Calculated properties

r2SCAN ΔSCF on r2SCAN+rVV10 geometries predicts that a Si atom (in ClSi; bonded to Cl, and to 4 Ta of the surface) of reacted SiHCl3 (split into ClSi (on Ta), H (on Ta) and 2 × Cl (on Ta)) on pristine tantalum (110) substrate (areal coverage of 0.81 per square nanometer) (remark: not checked against measurements; other products may be lower) has a core-level Si 2p3/2 binding-energy shift (relative to Si bonded to H and 3 Cl in gaseous SiHCl3, after adding the adsorbate-free surface's work function) of -5.77 eV, an initial-state part of the Si 2p3/2 shift (relative to Si bonded to H and 3 Cl in gaseous SiHCl3, after adding the adsorbate-free surface's work function) of -2.11 eV and a final-state (screening) part of the Si 2p3/2 shift (relative to Si bonded to H and 3 Cl in gaseous SiHCl3, after adding the adsorbate-free surface's work function) of -3.66 eV. HSE06 ΔSCF on r2SCAN+rVV10 geometries gives a Si atom (in C3H9Si; bonded to 3 C, and to N of the surface) of reacted SiMe3Cl (split into C3H9Si (on N) and Cl (on Si)) on clean β-Si3N4(10-10) surface (areal coverage of 0.76 per square nanometer) (remark: not checked against measurements; other products may be lower) a core-level Si 2p3/2 binding-energy shift (relative to Si bonded to 3 C and Cl in gaseous SiMe3Cl) of -0.95 eV. HSE06 ΔSCF on r2SCAN+rVV10 geometries predicts that a Si atom (in Cl2Si; bonded to 2 Cl, and to O and Si of the surface) of reacted SiCl2 (turned into Cl2HOSi (with OH from the slab, on Si)) on Si(100)-(2×1) with every dimer capped by one OH and one H, the OH groups aligned on one side of the row (areal coverage of 0.85 per square nanometer) (remark: not checked against measurements; the surface is metastable, as it has a lower form; other products may be lower) has a core-level Si 2p3/2 binding-energy shift (relative to Si bonded to 2 Cl in gaseous SiCl2) of -2.82 eV. r2SCAN ΔSCF on r2SCAN+rVV10 geometries gives a Si atom (bonded to 3 C and N) of intact adsorbed SiMe3(NMe2) on bare 4H-SiC(11-20) (coverage 0.93 per nm²) (remark: not checked against measurements; at best metastable, as a reacted form is lower) a core-level Si 2p3/2 binding-energy shift (relative to Si bonded to N and 3 C in gaseous SiMe3(NMe2)) of 0.93 eV, an initial-state part of the Si 2p3/2 shift (relative to Si bonded to N and 3 C in gaseous SiMe3(NMe2)) of 2.26 eV and a final-state (screening) part of the Si 2p3/2 shift (relative to Si bonded to N and 3 C in gaseous SiMe3(NMe2)) of -1.33 eV. PBEsol ΔSCF on r2SCAN+rVV10 geometries predicts that a Si atom (bonded to 3 H and Si, and to N of the surface) of intact adsorbed Si2H6 on clean cubic TaN(100) in a distorted geometry (areal coverage of 0.65 per square nanometer) (remark: not checked against measurements; the thin slab distorts; the surface is metastable, as it has a lower form; the slab is probably too thin, so it may be 0.4 eV off; at best metastable, as a reacted form is lower) has a core-level Si 2p3/2 binding-energy shift (relative to Si bonded to 3 H and Si in gaseous Si2H6, after adding the adsorbate-free surface's work function) of -1.93 eV. HSE06 ΔSCF on r2SCAN+rVV10 geometries gives a Si atom (in C6H16NSi; bonded to 2 H and N, and to 2 O of the surface) of the adsorbed product of the step SiH3* → SiH2* + H* (earlier: SiH3(NiPr2) dissociates at its bond to NiPr2) on bare α-Al2O3(0001) (coverage 0.73 per nm²) (remark: not checked against measurements; the product may have lower forms) a core-level Si 2p3/2 binding-energy shift (relative to Si bonded to 3 H and N in gaseous SiH3(NiPr2)) of -0.15 eV. HSE06 ΔSCF on r2SCAN+rVV10 geometries gives a Si atom (bonded to O and 3 C) of intact adsorbed SiMe3(OMe) on bare monoclinic HfO2(-111) (coverage 0.76 per nm²) (remark: not checked against measurements) a core-level Si 2p3/2 binding-energy shift (relative to Si bonded to O and 3 C in gaseous SiMe3(OMe)) of 0.50 eV. PBEsol ΔSCF on r2SCAN+rVV10 geometries predicts that a Si atom (in C3H9OSi; bonded to H, O and C, and to O of the surface) of the adsorbed product of the step O-H* + SiHMe(OEt)2 → O-SiHMe(OEt)* + EtOH on amorphous SiO2 with 4.1 OH per nm² (coverage 0.69 per nm²) (remark: not checked against measurements; one small patch, and a learned potential made the glass; the surface is metastable, as it has a lower form; the product may have lower forms) has a core-level Si 2p3/2 binding-energy shift (relative to Si bonded to H, 2 O and C in gaseous SiHMe(OEt)2) of 0.49 eV. HSE06 ΔSCF on r2SCAN+rVV10 geometries predicts that a Si atom (bonded to 3 C and Cl) of intact adsorbed SiMe3Cl on bare zinc-blende ZnS(110) (coverage 0.82 per nm²) (remark: not checked against measurements) has a core-level Si 2p3/2 binding-energy shift (relative to Si bonded to 3 C and Cl in gaseous SiMe3Cl) of 0.00 eV. RPBE ΔSCF on r2SCAN+rVV10 geometries predicts that a Si atom (in SiH3; bonded to 3 H, and to O of the surface) of the adsorbed product of the step SiH3(NiPr2) → SiH3* + NiPr2* on Mo(110) with one threefold-site O atom per two top-layer Mo atoms (2×1 periodicity) (areal coverage of 0.89 per square nanometer) (remark: not checked against measurements; the product may have lower forms) has a core-level Si 2p3/2 binding-energy shift (relative to Si bonded to 3 H and N in gaseous SiH3(NiPr2), after adding the adsorbate-free surface's work function) of -0.07 eV. PBEsol ΔSCF on r2SCAN+rVV10 geometries predicts that a Si atom (in C2H6ClSi; bonded to 2 C and Cl, and to O of the surface) of reacted SiMe2Cl2 (split into C2H6ClSi (on Ir and O) and Cl (on Ir)) on Ir(111), with a quarter layer of O in fcc hollows (2×2) (coverage 0.98 per nm²) (remark: not checked against measurements; other products may be lower) has a core-level Si 2p3/2 binding-energy shift (relative to Si bonded to 2 C and 2 Cl in gaseous SiMe2Cl2, after adding the adsorbate-free surface's work function) of -1.62 eV. PBEsol ΔSCF on r2SCAN+rVV10 geometries gives a Si atom (in Cl3Si; bonded to 3 Cl, and to O of the surface) of the adsorbed product of the step O-H* + SiCl4 → O-SiCl3* + HCl on hydroxylated anatase TiO2(001), with 4.7 terminal OH per nm² (coverage 0.78 per nm²) (remark: not checked against measurements; the real surface's full reconstruction is left out; the product may have lower forms) a core-level Si 2p3/2 binding-energy shift (relative to Si bonded to 4 Cl in gaseous SiCl4) of -1.47 eV.